First-principles data

We ran r2SCAN on Ba₂Au₃In₂ in No. 12 and found that its electronic DOS at the Fermi energy is 0.43 per eV per atom.